Calculated properties

- alpha-quartz SiO2 [P3221], Tc on Si's site, net spin 1 μB at charge +2 and 2 μB at charge +1: DFT-r2SCAN (remark: such values missed their lab check) effective phonon energy (charge +2, along the +2/+1 configuration coordinate) 34 meV, relaxation energy (charge +1, from the geometry of charge +2) 1.12 eV, Huang Rhys factor (charge +1, from the geometry of charge +2) 23, effective phonon energy (charge +1, along the +2/+1 configuration coordinate) 39 meV, emission width at 0 K (electron capture at charge +2) 0.62 eV
- orthorhombic Mo2C [No. 60], bismuth atom occupying a molybdenum lattice site (Bi_Mo): PBEsol on r2SCAN geometries (remark: not checked against measurements) solution energy (against bulk Bi and bulk Mo) 5.27 eV
- the gas-phase ligand exchange Ir(hfac)(CO)2 + Si2H6 → IrH(CO)2 + CF3C(O)CHC(CF3)OSiH2SiH3, hfac: hexafluoroacetylacetonate: PW6B95-D3(BJ) on a saddle from the learned potential OrbMol-v2 (remark: not checked against measurements; DFT didn't confirm this saddle) transition-state electronic energy relative to the separated reactants (singlet path, step 2 of 2) 95.4 kJ/mol
- alpha-Al2O3 [No. 167], hafnium–hydrogen complex (Hf_Al–H_i), lowest-energy configuration for each charge state: DD-r2SCAN (remark: not checked against measurements) lowest principal value of the elastic dipole (positive if it expands the crystal) (charge 0) 13.7 eV, middle principal value of the elastic dipole (positive if it expands the crystal) (charge 0) 26.3 eV, highest principal value of the elastic dipole (positive if it expands the crystal) (charge 0) 26.3 eV
- monoclinic HfO2, sulfur–hydrogen complex (S_O–H_i), on O bonded to 3 Hf at 2.08 Å on average, magnetization 1 μB per cell at charge +2 and 0 μB per cell at charge +1: DD-r2SCAN (remark: it has rearranged away from the named sites; one charge is never the lowest (negative U)) transition level above valence band (+2/+1) 1.78 eV, transition level below conduction band (+2/+1) 4.80 eV
- in-plane diffusion of Ti in the Σ3 (112)/[1-10] symmetric tilt GB of BCC Mo: DFT-r2SCAN (remark: this method missed its lab check) energy of the substitutional Ti above the most stable state of Ti there 0.00 eV, energy of the pair of substitutional Ti and a vacancy on Mo sites above the most stable state of Ti there 2.71 eV
- O vacancy with added H near the interface of SiO2 on the polar faces of 4H-SiC (model 3), in a-SiO2 0.8 Å from interface 1, the Si-face 4H-SiC(0001)/a-SiO2 interface: DFT-HSE06 (remark: one site in one model; not checked against measurements) binding energy (positive if bound) relative to interstitial H 5.0 Å into the amorphous SiO2 (Fermi level at the VBM of 4H-SiC) 0.56 eV, binding energy (positive if bound) relative to interstitial H 5.0 Å into the amorphous SiO2 (Fermi level at mid-gap of 4H-SiC) 0.56 eV
- zinc-blende GaAs [F-43m], Sn on Ga's site next to interstitial H, charge +1, spin 1/2, about C3v symmetry, nucleus: Ga with 4 As at 2.45 to 2.47 Å, 6.91 Å from the atom with the most spin, mean of 3 alike: DD-PBE0 on HSE06 geometries (remark: this charge is never the stable one) net spin on the atom (in its Voronoi cell) 0.002 electrons
- β-Si3N4(0001) with 6.0 NH2 and 6.0 NH per nm², reaction N-Zr(C5H5)(NMe2)2* + N2H4 → N-Zr(C5H5)(NMe2)(NHNH2)* + HNMe2 (co-reactant's ligand exchange; following N-H* + ZrCp(NMe2)3 → N-Zr(C5H5)(NMe2)2* + HNMe2; the grafted Zr is bonded to one NH of the surface), 1.50 nm² cell: HSE06-D3(BJ)//r2SCAN+rVV10 (remark: not checked against measurements) adsorption energy before reaction (negative if bound) -0.50 eV, reaction energy (from the separated reactants to the separated products) 0.04 eV, reaction energy (from the separated reactants to the separated products, at the best site found) -0.45 eV, reaction energy (from the separated reactants to the adsorbed products, before desorption) 0.00 eV, desorption energy of the gaseous product 0.04 eV
- protolytic elimination of HCl from Sn(OH)2Cl2 + H2O to form Sn(OH)3Cl in the gas phase: transition-state theory with Eckart tunneling on CCSD(T)//ωB97X-D3(BJ) (remark: the same calculation in ωB97M-V missed its lab check on rates; its basis overbinds saddles with such heavy atoms, so the barrier is probably too low) log10 of the rate constant in cm³ molecule⁻¹ s⁻¹ (100 °C, high-pressure limit) -20.3, log10 of the rate constant in cm³ molecule⁻¹ s⁻¹ (200 °C, high-pressure limit) -19.0, log10 of the rate constant in cm³ molecule⁻¹ s⁻¹ (300 °C, high-pressure limit) -18.1, log10 of the rate constant in cm³ molecule⁻¹ s⁻¹ (400 °C, high-pressure limit) -17.5
- gaseous MnCp(CO)(PF3), name: carbonyl(cyclopentadienyl)(trifluorophosphine)manganese: r2SCAN-D4//ωB97X-D3(BJ) (remark: not checked against measurements) anion vertical detachment energy 2.16 eV
- clean Si(111)-2×2 adatom surface, reaction Si4H10(g) → Si2H5* + Si2H5* (dissociative adsorption; Si2H5 goes to the Si rest atom and Si2H5 to the Si adatom) at an adatom and the nearest rest atom (bare Si and bare Si), 1.54 nm² supercell: r2SCAN+rVV10 zero-point correction to the activation barrier (from the adsorbed state) -0.03 eV, zero-point correction to the transition-state energy (relative to the separated reactants) -0.03 eV, zero-point correction to the adsorption energy before reaction 0.00 eV, zero-point correction to the reaction energy (from the separated reactants to the product) 0.03 eV
- TiBr4 on Al-terminated Al3Ti(110) with 17.9 Ti atoms per nm² preadsorbed, supercell area of 1.4 nm²: rev-vdW-DF2 (remark: the surface itself rearranges; the program warned about an electronic state; the layer rearranges into a lower form than its reference; a pose with a barely broken bond is lower; an adsorbed state may be short-lived; it may split as it lands) work function change on adsorption 0.12 eV, highest harmonic wavenumber of the adsorbate 196 cm-1
- AlN, zinc atom occupying an aluminum lattice site (Zn_Al), charge +1, spin 1, about Cs symmetry, nucleus: N with 3 Al at 1.86 to 1.91 Å and 1 Zn at 1.92 Å, 3.27 Å from the atom with the most spin, mean of 2 alike: DFT-HSE06 isotropic ¹⁴N hyperfine coupling a 2.25 MHz, axial ¹⁴N hyperfine coupling b (A∥ = a + 2b) 3.78 MHz, quadrupole coupling eQVzz/h of ¹⁴N 1.76 MHz, field-gradient asymmetry η 0.19, net spin on the atom (in its Voronoi cell) 0.175 electrons, net s spin on the atom (in its PAW sphere) 0.004 electrons
- copper (111) (clean starting surface, added oxygen coverage 4.6 nm⁻²), recoil ejection of O from the surface, 0.66 nm² slab at 0 K, outermost O launched along the outward normal, 3 bonds to substrate Cu: PBEsol on r2SCAN geometries (remark: the same calculation in r2SCAN missed its lab check on differences between elements' cohesive energies) frozen-atom removal energy (to take neutral O far away with every atom frozen) 5.33 eV
- GaP, sulfur–vacancy complex (S_P–V_Ga), lowest-energy configuration for each charge state: DD-r2SCAN (remark: not checked against measurements) relaxation volume (charge -1, Fermi level at the valence band top) -9.2 Å³, relaxation volume (charge -1, Fermi level at the conduction band bottom) -6.3 Å³, slope of the formation energy with tensile biaxial strain in the (001) plane (charge -1, Fermi level at the valence band top, minimum over orientations) 37 meV/%, slope of the formation energy with tensile biaxial strain in the (001) plane (charge -1, Fermi level at the valence band top, maximum over orientations) 71 meV/%, slope of the formation energy with tensile strain under uniaxial stress along [110] (charge -1, Fermi level at the valence band top, minimum over orientations) 9 meV/%, slope of the formation energy with tensile strain under uniaxial stress along [110] (charge -1, Fermi level at the valence band top, maximum over orientations) 60 meV/%
- short-circuited Pt(111)/wurtzite AlN(0001)/Pt(111) capacitor, 8 cation planes thick, fcc Pt strained to fit the film, single domain, with 1/3 F added for each outermost cation at its top interface, polarized toward the top interface, planes counted from the interface that the polarization points away from: r2SCAN+rVV10 (remark: not checked against measurements; an electrode reconstructed) mean cation Bader charge in cation plane 1 2.40 e, mean cation Bader charge in cation plane 2 2.40 e, mean cation Bader charge in cation plane 3 2.40 e, mean cation Bader charge in cation plane 4 2.40 e, mean cation Bader charge in cation plane 5 2.40 e, mean cation Bader charge in cation plane 6 2.40 e
- BaF2(111) surface, ligand transfer F* + BCl3 → Cl* + BFCl2, which hands Cl to a top Ba atom (originally bonded to 7 F), 1.48 nm² supercell: r2SCAN+rVV10 (remark: this method missed its lab check on barriers; a lower path may exist; the saddle may be that of another motion) activation barrier (from the adsorbed state) 0.50 eV, transition-state energy (relative to the separated reactants) -1.21 eV, reverse barrier (from an intermediate) 0.13 eV
- amorphous mixed oxide of indium, gallium and zinc in the atomic proportions 1:3:6, Zn atom (bonded to 4 O; 3.73 Å from the defect) at an O vacancy holding one H (charge -1; as H on metal; the missing O was bonded to 1 Ga and 2 Zn; nearest metals Ga at 1.8 Å, Zn at 1.9 Å, Zn at 2.5 Å, Ga at 2.9 Å and Zn at 3.4 Å): DFT-r2SCAN (remark: such values missed their lab check; a learned potential made the glass; it may ionize in a larger cell; metals trap two of the electrons, and in HSE06 such forms are almost never as stable as charge +1) quadrupole coupling C_Q of ⁶⁷Zn -16.4 MHz, field-gradient asymmetry η 0.65
- regular aluminum–oxygen bond near the interface of Al2O3 on silicon(001), 1.8 Å into the amorphous Al2O3 from interface 1, the upper (001) face of Si against Al2O3, total charge 0, reaction: Al-O + H2 → Al-H + H-O: DFT-r2SCAN (remark: one path at one site in one model; only H's modes are counted, with one too many at the saddle; not checked against measurements) zero-point correction to the forward barrier (with hydrogen) 0.056 eV, zero-point correction to the forward barrier (with deuterium) 0.040 eV, zero-point correction to the reverse barrier (with hydrogen) -0.091 eV, zero-point correction to the reverse barrier (with deuterium) -0.065 eV, zero-point correction to the reaction energy (with hydrogen) 0.147 eV, zero-point correction to the reaction energy (with deuterium) 0.104 eV
- gas-phase ligand exchange between SiH3N(CH3)2 and Ga(CH3)3 to give SiH2(CH3)(N(CH3)2) and GaH(CH3)2: ωB97X-D3(BJ) reaction entropy at 298 K and 1 bar -5.6 J/(mol K), zero-point contribution to the reaction enthalpy 0.1 kJ/mol
- anion-substituted WZ Al0.67Sc0.33N ([P] = 4.17% of anions), fully relaxed, one Al32Sc16P2N46 SQS, uniform switching through the layered hexagonal (P6_3/mmc) structure: r2SCAN+rVV10 volume per cation site (at the transition state) 22.59 Å³, c/a ratio (at the transition state) 1.265, calculated band gap (at the transition state) 1.89 eV
- a layer of atomic O on the Al-terminated NiAl(100) surface, 4.5 O atoms/nm²: r2SCAN+rVV10 on rescaled rev-vdW-DF2 geometries (remark: the same calculation in rev-vdW-DF2 missed its lab check on pure metals; the clean slab may be magnetic; the layer reconstructs the surface, and other reconstructions may be lower) mean adsorption energy per O atom (O taken from gaseous H2O minus H2, negative if exothermic) -1.85 eV
- [Hf(C5H7O2)2(OH)2(H2O)] species in an aqueous medium, pentagonal bipyramidal, singlet, ligand bound by 4 carbonyl O; ligand, in any protonation state: acetylacetonate: ωB97M-V/SMD//B3LYP-D4 with no outer waters lowest Wiberg bond order from Hf to the ligand's carbonyl O 0.41, highest Wiberg bond order from Hf to the ligand's carbonyl O 0.47, lowest Wiberg bond order from Hf to hydroxide 0.74, highest Wiberg bond order from Hf to hydroxide 0.81, Wiberg bond order from Hf to water 0.31